When the reaction MoH2Cp2* → MoHCp2* + H* on Mo(110) precovered with 11.4 NH per nm² (simulation cell of 1.75 nm² in the surface plane) is calculated with rev-vdW-DF2 (remark: this method missed its lab check on clean surfaces' barriers; it binds differently on the clean surface), the difference in gas-referenced transition-state energy between the covered and clean surfaces (covered − clean) is 5.22 eV.
When the reaction Ru(dmbd)(CO)3* → Ru(CH3C(CH)C(CH2)CH3)(CO)3* + H* on Ru(0001) precovered with 10.1 H per nm² (1.59 nm² cell, dmbd: 2,3-dimethylbutadiene) is calculated with rev-vdW-DF2 (remark: this method missed its lab check on clean surfaces' barriers; the search may have missed a lower arrangement of the layer; it binds differently on the clean surface), the difference in gas-referenced transition-state energy between the covered and clean surfaces (covered − clean) is 1.03 eV.